Calculated properties

Task: estimate the r2SCAN on r2SCAN+rVV10 geometries result for a C atom (in CH3Al; bonded to 3 H and Al) of the adsorbed product of the step O-H* + O-AlMe2* → (O)2AlMe* + CH4 (earlier: AlMe3 monomer binds at O-H and loses Me as CH4) on hydroxyl-covered (0001) face of alpha-Al2O3 bearing 15.3 bridged OH groups per square nanometre (adsorbed at an areal density of 0.73/nm²) (remark: the product may have lower forms).
Answer: Q_Bader of C (ground state) -0.64 e, QTAIM charge of C in the presence of the core hole, including the hole's charge -1.35 e and core-hole-induced increase in the adsorbate's Bader electron count (overestimates CT) 0.12

Q: What does RPBE give for copper impurity at the CSL Σ3 (112)[1-10] symmetric tilt boundary in face-centred cubic aluminum (1 solute atom per 0.78 nm²) (remark: only its sign in r2SCAN was checked against measurements)?
A: The solute-induced change in the work of separation per solute atom in the Rice-Wang model, lowest-energy site on either fracture surface (negative = embrittling) is 0.15 eV.

Q: What does CCSD(T)//ωB97X-D3(BJ) give for cleavage of the WCl4–Cl bond in gas-phase WCl5 (remark: not checked against measurements)?
A: The BDE at 0 K is 2.73 eV.

Q: What does DFT (PBEsol) give for substitution of Si by B at the coincidence interface formed by the Si-terminated (111) surface of CoSi2 and the Ta-terminated (0001) surface of WC-type TaN (one impurity atom per 0.86 nm², near-coincidence match of 7:12 surface cells, in-plane rotation 10.9°, misfit accommodated by straining TaN -2.2% and -2.2%) (remark: the same calculation in r2SCAN missed its lab check; an idealized interface, with no sites tried inside the TaN; the conductor would break within itself first)?
A: The effect of solute on work of separation, per solute atom, Rice-Wang (positive = cohesion-enhancing, negative = embrittling), TaN-side fracture surface carrying the solute is 2.22 eV.

Q: What does one-shot HSE06 on r2SCAN+rVV10 orbitals and geometries give for an unsupported 6-cation-layer Hf0.5Zr0.5O2 (001) slab cleaved from the monoclinic P21/c phase (Hf and Zr ordered in alternating planes, 2 × (O → NH) per face per 27 Å² surface cell) (remark: this method missed its lab check; sensitive to the arrangement of H; the k-mesh can miss a band edge)?
A: The ionisation energy from the bulk band edge (face with the higher vacuum level) is 6.96 eV and the ionization energy (IE) from the bulk VBM to the lower of the two faces' vacuum levels is 6.54 eV.

Task: estimate the PBEsol ΔSCF on r2SCAN+rVV10 geometries result for a C atom (bonded to 2 H, C and S) of intact adsorbed EtSH on fluorinated m-HfO2(-111) slab with 18.3 F atoms per nm² of surface (adsorbed at an areal density of 0.76/nm²) (remark: not checked against measurements; the surface is metastable, as it has a lower form; a bond of the surface opens).
Answer: core-level C 1s binding-energy shift (relative to C bonded to 2 H, C and S in gaseous EtSH) -0.09 eV

Task: estimate the transition-state theory on r2SCAN+rVV10 result for one HCl molecule in a-Si:H (10% H, H12Si108 cell) (passing through the 11-membered silicon ring at one cell's bottleneck, centered 1.25 Å from the nearest atom of the glass before gas insertion, closest approach H to H 1.99 Å) (remark: not checked against measurements; a learned potential made the glass; for the intact gas, which may also react with the glass; uncertain by an order of magnitude or more; a real film may be far more permeable).
Answer: common logarithm of that cell's permeation coefficient in mol/(m s Pa) for a dilute gas at 25 °C -65.3, common logarithm of that cell's permeation coefficient in mol/(m s Pa) for a dilute gas at 200 °C -46.9 and common logarithm of that cell's permeation coefficient in mol/(m s Pa) for a dilute gas at 400 °C -37.6

Task: estimate the RPBE//r2SCAN+rVV10 result for the reaction Hf* + 4 F* + 2 Al(CH3)3(g) → HfF2(CH3)2(g) + 2 AlF(CH3)2(g) at the added Hf atom (originally bonded to 6 F) on HfF4(100) with one added HfF4 unit (surface area of 1.52 nm² per cell) (remark: r2SCAN+rVV10 missed its lab check on which materials etch).
Answer: energy change of the overall reaction per etched atom 0.31 eV

Task: estimate the r2SCAN meta-GGA result for polar orthorhombic (Pca21) HfO2 with La on 12.5% of the cation sites and W on 6.25% of the cation sites (stress-free, one quasi-random Hf26La4W2O64 cell, single domain, axis 1 the long one and 3 along the polarization as counted from fluorite) (remark: not checked against measurements).
Answer: d33 -4.2 pm/V, d31 -12.7 pm/V, d32 1.6 pm/V, d15 -7.7 pm/V, d24 3.0 pm/V and effective d33,f of a film clamped by its substrate, along c -5.96 pm/V

Q: What does LAK on r2SCAN geometries give for an In atom (bonded to 6 O at 2.14 to 2.27 Å) in amorphous In-Ga-Zn oxide (In:Ga:Zn = 2:1:1) (defect-free, quenched sample 6) (remark: such values missed their lab check, which had only other elements; a learned potential made the glass)?
A: The ¹¹⁵In nuclear quadrupole coupling constant (C_Q) is 97 MHz.

Task: estimate the r2SCAN ΔSCF on r2SCAN+rVV10 geometries result for a Si atom (bonded to 2 F, and to Co and Si of the surface) of intact adsorbed SiF2 on bare CoSi2(111), ending in a Si-Co-Si trilayer (coverage 0.91 per nm²) (remark: its lab check passed, but had no case like this).
Answer: Si 2p3/2 XPS peak position on a Fermi-referenced binding-energy scale calibrated with one measured line 101.12 eV, XPS chemical shift of Si 2p3/2 from the substrate component 1.73 eV, Si 2p3/2 BE shift from the substrate line (initial-state part only) 1.19 eV and Si 2p3/2 final-state shift vs. the substrate line 0.54 eV

Q: What does ωB97X-D3(BJ) give for gaseous dmbd⁺ (doublet, cation of: 2,3-dimethyl-1,3-butadiene)?
A: The Hirshfeld charge per CH2 group is 0.28 e, the Hirshfeld charge on each C atom that bears no H is 0.07 e, the Hirshfeld charge per CH3 group is 0.16 e, the spin population of each CH2 moiety from Hirshfeld analysis is 0.43, the Hirshfeld spin population on each C atom that bears no H is 0.05 and the spin population of each CH3 moiety from Hirshfeld analysis is 0.02.

Q: What does LAK on r2SCAN geometries give for a Ga atom (bonded to 4 O; 3.65 Å from the defect) at interstitial H (charge +1; as a hydroxyl; nearest metals Zn at 2.4 Å, In at 2.6 Å, Zn at 2.6 Å, Zn at 2.8 Å and In at 2.9 Å) in low-density amorphous structure of InGaZnO4 at 5.24 grams per cubic centimetre (remark: such values missed their lab check; a learned potential made the glass)?
A: The ⁷¹Ga quadrupolar coupling constant C_Q is 16.0 MHz.

Task: estimate the r2SCAN + spin-orbit coupling result for trigonal HfCu2P2 (P-3m1) (at the r2SCAN equilibrium geometry).
Answer: ⟨vF⟩ 6.26 ×10⁵ m/s

Task: estimate the DFT (PBEsol) result for monolayer Ga2S3 in the α-In2Se3 structure (in a form with sixfold metals and the middle anion centred (AbCaB), on its own relaxed lattice) (remark: not checked against measurements).
Answer: energy measured from that of the polar configuration 294.95 meV per 5-atom cell

Task: estimate the RPBE on rescaled rev-vdW-DF2 geometries result for a layer of atomic H on the Ir(111) surface (H at a coverage of 15.5 × 10¹⁸ atoms m⁻²) (remark: the same calculation in rev-vdW-DF2 missed its lab check on pure metals).
Answer: mean adsorption energy per H atom (H taken from gaseous ½ H2, negative if exothermic) -0.24 eV